We ran r2SCAN on O impurity atom in an interstitial site of the asymmetric 33.6° Σ33 ($\bar{2}$ $\bar{1}$3 5)/($\bar{3}$ $\bar{3}$ 2) GB in bcc Mo (90 sites prescreened with a machine-learned potential, this one at rank 18 from the most stable, 0.72 solute atoms per square nanometre) and found that its shortest O-Mo distance is 2.11 Å, its Bader charge of the O solute is -1.27 e and its Voronoi volume of the O solute is 10.3 Å³.